transition-state theory on RPBE with r2SCAN+rVV10's prefactor run on a single Sb adatom at a close-packed step of Au(100) (remark: the same calculation in r2SCAN+rVV10 missed its lab check on barriers) finished: rate per path of descending the step by a hop (25 °C) = 1.7e-05 s⁻¹, rate per path of descending the step by a hop (100 °C) = 0.046 s⁻¹, rate per path of descending the step by a hop (250 °C) = 390 s⁻¹, rate per path of descending the step by a hop (400 °C) = 58000 s⁻¹
transition-state theory on PBEsol run on a single Ru adatom at a B step (with a triangular microfacet) of Pd(111) (remark: the same calculation in r2SCAN+rVV10 missed its lab check on barriers; the adatom is metastable, as it's lower once it enters or rearranges the surface) finished: rate per path of descending the step by a hop (25 °C) = 1.3 s⁻¹, rate per path of descending the step by a hop (100 °C) = 370 s⁻¹, rate per path of descending the step by a hop (250 °C) = 240000 s⁻¹, rate per path of descending the step by a hop (400 °C) = 8.5e+06 s⁻¹
transition-state theory on RPBE with r2SCAN+rVV10's prefactor run on adsorbed Sn monomer at a type-B step (triangular microfacet) on Ag(111) (remark: the same calculation in r2SCAN+rVV10 missed its lab check on barriers; the adatom is metastable, as it's lower once it enters or rearranges the surface) finished: rate per path of descending the step by a hop (25 °C) = 9700 s⁻¹, rate per path of descending the step by a hop (100 °C) = 410000 s⁻¹, rate per path of descending the step by a hop (250 °C) = 2.9e+07 s⁻¹, rate per path of descending the step by a hop (400 °C) = 3.1e+08 s⁻¹
transition-state theory on PBEsol run on single Pd adatom at an A step (with a square microfacet) of Hf(0001) (remark: the same calculation in r2SCAN+rVV10 missed its lab check on barriers) finished: rate per path of descending the step by a hop (25 °C) = 4e-09 s⁻¹, rate per path of descending the step by a hop (100 °C) = 6e-05 s⁻¹, rate per path of descending the step by a hop (250 °C) = 3.5 s⁻¹, rate per path of descending the step by a hop (400 °C) = 1500 s⁻¹
transition-state theory on r2SCAN+rVV10 with PBEsol's prefactor run on lone Rh adatom at a step of V(110) whose edge runs along a close-packed row (remark: this method missed its lab check on barriers; the adatom is metastable, as it's lower once it enters or rearranges the surface) finished: rate per path of descending the step by a hop (25 °C) = 1.2e-15 s⁻¹, rate per path of descending the step by a hop (100 °C) = 3.4e-10 s⁻¹, rate per path of descending the step by a hop (250 °C) = 0.00057 s⁻¹, rate per path of descending the step by a hop (400 °C) = 1.6 s⁻¹
transition-state theory on RPBE with r2SCAN+rVV10's prefactor run on lone Nb adatom at a step of Pt(100) whose edge runs along a close-packed row (remark: the same calculation in r2SCAN+rVV10 missed its lab check on barriers; the adatom is metastable, as it's lower once it enters or rearranges the surface) finished: rate per path of descending the step by a hop (25 °C) = 3.7e-21 s⁻¹, rate per path of descending the step by a hop (100 °C) = 1.6e-14 s⁻¹, rate per path of descending the step by a hop (250 °C) = 5.9e-07 s⁻¹, rate per path of descending the step by a hop (400 °C) = 0.0091 s⁻¹
transition-state theory on r2SCAN+rVV10 run on a single Co adatom at an A step (with a square microfacet) of Ir(111) (remark: this method missed its lab check on barriers) finished: rate per path of descending the step by a hop (25 °C) = 1.5e+07 s⁻¹, rate per path of descending the step by a hop (100 °C) = 1.6e+08 s⁻¹, rate per path of descending the step by a hop (250 °C) = 2.6e+09 s⁻¹, rate per path of descending the step by a hop (400 °C) = 1.2e+10 s⁻¹
transition-state theory on PBEsol with r2SCAN+rVV10's prefactor run on a single Os adatom at a B step (with a triangular microfacet) of Os(0001) (remark: the same calculation in r2SCAN+rVV10 missed its lab check on barriers) finished: rate per path of descending the step by a hop (25 °C) = 76 s⁻¹, rate per path of descending the step by a hop (100 °C) = 11000 s⁻¹, rate per path of descending the step by a hop (250 °C) = 3.1e+06 s⁻¹, rate per path of descending the step by a hop (400 °C) = 7.2e+07 s⁻¹
transition-state theory on RPBE with PBEsol's prefactor run on adsorbed Ta monomer at a type-B step (triangular microfacet) on Ru(0001) (remark: the same calculation in r2SCAN+rVV10 missed its lab check on barriers; the prefactor is assumed, and may be tenfold off) finished: rate per path of descending the step by a hop (25 °C) = 1.5e+06 s⁻¹, rate per path of descending the step by a hop (100 °C) = 2.6e+07 s⁻¹, rate per path of descending the step by a hop (250 °C) = 6.6e+08 s⁻¹, rate per path of descending the step by a hop (400 °C) = 4e+09 s⁻¹
transition-state theory on r2SCAN+rVV10 run on adsorbed Sb monomer at a type-B step (triangular microfacet) on Al(111) (remark: this method missed its lab check on barriers) finished: rate per path of descending the step by a hop (25 °C) = 42000 s⁻¹, rate per path of descending the step by a hop (100 °C) = 1.4e+06 s⁻¹, rate per path of descending the step by a hop (250 °C) = 8.1e+07 s⁻¹, rate per path of descending the step by a hop (400 °C) = 7.6e+08 s⁻¹
transition-state theory on RPBE with r2SCAN+rVV10's prefactor run on a single Bi adatom at a close-packed step of W(110) (remark: the same calculation in r2SCAN+rVV10 missed its lab check on barriers) finished: rate per path of descending the step by a hop (25 °C) = 24 s⁻¹, rate per path of descending the step by a hop (100 °C) = 3400 s⁻¹, rate per path of descending the step by a hop (250 °C) = 980000 s⁻¹, rate per path of descending the step by a hop (400 °C) = 2.2e+07 s⁻¹
transition-state theory on r2SCAN+rVV10 with PBEsol's prefactor run on a single Mg adatom at a B step (with a triangular microfacet) of Rh(111) (remark: this method missed its lab check on barriers; the slab's magnetism may be an artefact) finished: rate per path of descending the step by a hop (25 °C) = 95 s⁻¹, rate per path of descending the step by a hop (100 °C) = 12000 s⁻¹, rate per path of descending the step by a hop (250 °C) = 3e+06 s⁻¹, rate per path of descending the step by a hop (400 °C) = 6.5e+07 s⁻¹
transition-state theory on RPBE with r2SCAN+rVV10's prefactor run on adsorbed Ag monomer at a type-B step (triangular microfacet) on Mg(0001) (remark: the same calculation in r2SCAN+rVV10 missed its lab check on barriers; the adatom is metastable, as it's lower once it enters or rearranges the surface; only a scale, as the barrier is under 3 kT) finished: rate per path of descending the step by a hop (400 °C) = 1.1e+11 s⁻¹
transition-state theory on RPBE run on single Cr adatom at an A step (with a square microfacet) of Co(0001) (remark: the same calculation in r2SCAN+rVV10 missed its lab check on barriers; functionals disagree on its spin) finished: rate per path of descending the step by a hop (25 °C) = 60000 s⁻¹, rate per path of descending the step by a hop (100 °C) = 1.9e+06 s⁻¹, rate per path of descending the step by a hop (250 °C) = 9.5e+07 s⁻¹, rate per path of descending the step by a hop (400 °C) = 8.4e+08 s⁻¹
transition-state theory on RPBE with PBEsol's prefactor run on Mo/Mo(110), single adatom at a close-packed step with alternating Mo and Co edge atoms (remark: the same calculation in r2SCAN+rVV10 missed its lab check on barriers; the added element's arrangement is assumed; the prefactor is assumed, and may be tenfold off) finished: rate per path of descending the step by a hop (25 °C) = 0.00074 s⁻¹, rate per path of descending the step by a hop (100 °C) = 0.94 s⁻¹, rate per path of descending the step by a hop (250 °C) = 3300 s⁻¹, rate per path of descending the step by a hop (400 °C) = 300000 s⁻¹
transition-state theory on r2SCAN+rVV10 run on single Hf adatom at an A step (with a square microfacet) of Re(0001) (remark: this method missed its lab check on barriers) finished: rate per path of descending the step by a hop (25 °C) = 0.0012 s⁻¹, rate per path of descending the step by a hop (100 °C) = 1.3 s⁻¹, rate per path of descending the step by a hop (250 °C) = 4000 s⁻¹, rate per path of descending the step by a hop (400 °C) = 340000 s⁻¹